Calculated properties

Task: estimate the rev-vdW-DF2//r2SCAN+rVV10 result for the reaction Ga(C2H5)3(g) + H* → Ga(C2H5)2* + C2H6(g) (exchange with a surface group; the molecule's C atom bonds to the surface group's H atom, and the rest of the molecule stays on the surface) at a surface P atom on H-covered In$_{0.5}$Ga$_{0.5}$P(001), 2×2 reconstructed (one H per dimer, 1.28 nm² cell) (remark: not checked against measurements; one random arrangement of the alloy).
Answer: adsorption energy before reaction (negative if bound) -1.16 eV, reaction energy (from the separated reactants to the separated products) -1.19 eV, reaction energy (from the separated reactants to the adsorbed products, before desorption) -1.47 eV and desorption energy of the gaseous product 0.29 eV

Q: What does rev-vdW-DF2//r2SCAN+rVV10 give for the reaction Zr(NMe2)4 → Zr(NMe2)3* + NMe2* (dissociative adsorption) on bare Ge(100), with buckled dimers (p(2×2)) (1.28 nm² cell) (remark: not checked against measurements)?
A: The adsorption energy before reaction (negative if bound) is -2.41 eV, the reaction energy (from the separated reactants to the product) is -1.98 eV and the reaction energy (from the separated reactants to the product, at the best site found) is -2.15 eV.

Q: What does RPBE//r2SCAN+rVV10 give for the reaction O-Fe(iPr-amd)* + H2 → O-FeH* + HiPr-amd (co-reactant's ligand exchange; following O-H* + Fe(iPr-amd)2 → O-Fe(iPr-amd)* + HiPr-amd; the grafted Fe is bonded to one O and one OH of the surface; iPr-amd = N,N'-diisopropylacetamidinato) on α-cristobalite SiO$_{2}$(101) surface with a single-silanol density of 4.9 nm⁻² (1.63 nm² surface cell) (remark: not checked against measurements)?
A: The adsorption energy before reaction (negative if bound) is 0.04 eV, the reaction energy (from the separated reactants to the separated products) is 0.42 eV, the reaction energy (from the separated reactants to the adsorbed products, before desorption) is -0.15 eV and the desorption energy of the gaseous product is 0.57 eV.

Task: estimate the rev-vdW-DF2//r2SCAN+rVV10 result for the reaction O-Ta(NMe2)4* + H2O → O-Ta(NMe2)3(OH)* + HNMe2 (co-reactant's ligand exchange; following O-H* + Ta(NMe2)5 → O-Ta(NMe2)4* + HNMe2; the grafted Ta is bonded to one O and one OH of the surface) on monoclinic HfO$_{2}$($\bar{1}$11) ALD starting surface with 2.3 terminal hydroxyls and 2.3 bridging hydroxyls (OH) per nm² (1.31 nm² surface cell) (remark: not checked against measurements).
Answer: adsorption energy before reaction (negative if bound) -0.91 eV, reaction energy (from the separated reactants to the separated products) -1.24 eV, reaction energy (from the separated reactants to the separated products, at the best site found) -1.45 eV and reaction energy (from the separated reactants to the adsorbed products, before desorption) -0.21 eV

Task: estimate the r2SCAN+rVV10 result for the ligand transfer O* + CF4 → O-CF3* + F*, which hands F to a top Ti atom (originally bonded to 5 O) on bare anatase TiO2(101) (1.55 nm² cell) (remark: not checked against measurements).
Answer: adsorption energy before reaction (negative if bound) -0.32 eV and reaction energy (from the separated reactants to the product) -1.36 eV

Task: estimate the HSE06-D3(BJ)//r2SCAN+rVV10 result for the reaction N-H* + ZrCp(NMe2)3 → N-Zr(NMe2)3* + CpH (first ligand exchange) on β-Si$_{3}$N$_{4}$(0001) (NH$_{2}$: 6.0/nm², NH: 6.0/nm²) (1.50 nm² supercell) (remark: not checked against measurements).
Answer: adsorption energy before reaction (negative if bound) -0.86 eV, reaction energy (from the separated reactants to the separated products) 0.32 eV, reaction energy (from the separated reactants to the separated products, at the best site found) 0.15 eV, reaction energy (from the separated reactants to the adsorbed products, before desorption) 0.16 eV and desorption energy of the gaseous product 0.15 eV

Task: estimate the HSE06-D3(BJ)//r2SCAN+rVV10 result for the reaction O-H* + TiCl4 → O-TiCl3* + HCl (first ligand exchange) on hydroxylated bixbyite Y2O3(111), with 3.1 bridging OH per nm² (1.94 nm² cell) (remark: not checked against measurements).
Answer: adsorption energy before reaction (negative if bound) -3.56 eV, reaction energy (from the separated reactants to the separated products, at the best site found) -2.42 eV and reaction energy (from the separated reactants to the adsorbed products, before desorption) -2.76 eV

Task: estimate the HSE06-D3(BJ)//r2SCAN+rVV10 with a ωB97M-V cluster correction result for the etch step (*Si)2SiI2 + I2(g) → (*Si)SiI3 + *SiI (I2 breaking the Si-Si back bond; once the site has reacted with 1 HI) on hydrogen-terminated silicon (111) with one Si-H bond per top-layer atom (1.15 nm² surface cell) (remark: not checked against measurements).
Answer: adsorption energy before reaction (negative if bound) -0.52 eV